Calculated properties

With LAK on r²SCAN geometries, we obtain for a Ga atom (bonded to 4 O; to 5 O without the defect; 2.21 Å from the defect) at an O vacancy (charge +2; the missing O was bonded to 1 In and 2 Ga; nearest metals Ga at 1.9 Å, Ga at 2.2 Å, In at 2.3 Å, Zn at 2.8 Å and Zn at 2.9 Å) in a-InGaZnO4 (remark: such values missed their lab check; a learned potential made the glass) a quadrupole coupling C_Q of ⁷¹Ga of 20.5 MHz.